## ordered Ga1.5Al0.5NP in P3m1, No. 156, point defect Ge_N (next to 1 Al and 3 Ga), 1 out of 8
PBEsol results
density of states N(E) averaged over approximately E_F ± 0.4 eV: 0.144 states/eV per atom

## NbGeSb in P4/nmm, No. 129, point defect As_Sb, 1 out of 8
PBE results
density of states N(E) averaged over approximately E_F ± 0.4 eV: 0.274 states/eV per atom

## Fe3PtNi8 in Pmmm, No. 47
SCAN results
density of states N(E) averaged over approximately E_F ± 0.4 eV: 0.609 states/eV per atom
spin polarization ratio near the Fermi energy: -50.86 %
largest local spin magnetic moment μ_spin: 3.221 μB

## TiMoN2 in P-6m2
r2SCAN results
density of states N(E) averaged over approximately E_F ± 0.4 eV: 0.296 states/eV per atom

## Li4Rh2HgSi in R3m, No. 160
MS2 results
density of states N(E) averaged over approximately E_F ± 0.4 eV: 0.382 states/eV per atom

## ordered Pt2Si0.5Ge0.5 in Cmmm, No. 65
r2SCAN+D3(BJ)-ATM results
density of states N(E) averaged over approximately E_F ± 0.4 eV: 0.251 states/eV per atom
E_mix (ref. Pt2Si and Pt2Ge, both I4/mmm): 7.079 meV per atom

## SnCuO2 in P4mm, No. 99
LDA results
remark: doubtful
density of states N(E) averaged over approximately E_F ± 0.4 eV: 0.436 states/eV per atom

## ordered PtGe0.5Si0.5 in P2_1/m, No. 11, point defect As_Ge, doped with 12.5% arsenic
PBE results
density of states N(E) averaged over approximately E_F ± 0.4 eV: 0.304 states/eV per atom

## Li2RuSb2 in Cmcm, No. 63
SCAN results
density of states N(E) averaged over approximately E_F ± 0.4 eV: 0.432 states/eV per atom

## LuAl3 in P6_3/mmc, No. 194, point defect Zn_Al, 1 out of 18
PBEsol results
density of states N(E) averaged over approximately E_F ± 0.4 eV: 0.379 states/eV per atom

## LaB4C2 in Amm2, No. 38, neutral point defect V_La, 28-atom simulation cell
PBE+D3(BJ) results
density of states N(E) averaged over approximately E_F ± 0.4 eV: 0.065 states/eV per atom

## ZrRuP in Pnma, No. 62, point defect Hf_Zr, doped with 25% hafnium
r2SCAN results
density of states N(E) averaged over approximately E_F ± 0.4 eV: 0.508 states/eV per atom

## Ti2CN in R-3m, Se substituting for N, 14.3% Se
r2SCAN results
density of states N(E) averaged over approximately E_F ± 0.4 eV: 0.335 states/eV per atom

## rutile VO2 in P4_2/mnm, No. 136, point defect W_V, doped with 25% tungsten
r2SCAN results
density of states N(E) averaged over approximately E_F ± 0.4 eV: 0.631 states/eV per atom

## MoPt2Si3 in Pmc2_1, No. 26, point defect Ge_Si (next to 2 Mo, 4 Pt and 2 Si), 1 out of 12
PBEsol results
density of states N(E) averaged over approximately E_F ± 0.4 eV: 0.221 states/eV per atom

## GaGe2SbTe5 in P3m1, No. 156
rVV10 results
density of states N(E) averaged over approximately E_F ± 0.4 eV: 0.387 states/eV per atom